Calculated properties

WMoTe4 (P-6m2), Sb-on-Te substitution (next to 3 Mo), 1 in 16 by MS2 => calculated largest energy gap near the Fermi level 0.687 eV, calculated energy gap between occupied and unoccupied states 0.000 eV